DFT results

1. reaction Ni(tmeda)(CH3)Cl* + H* → Ni(tmeda)Cl* + CH4* on Al/Ni-terminated NiAl(110), tmeda: tetramethylethylenediamine: rev-vdW-DF2 Ni-C distance in the transition state (breaking bond) 2.09 Å, C-H distance in the transition state (forming bond) 1.58 Å, magnitude of the transition state's imaginary frequency (rigid slab) 903 cm-1, net Bader charge on the adsorbate in the transition state -0.98 e, zero-point correction to the forward barrier 0.02 eV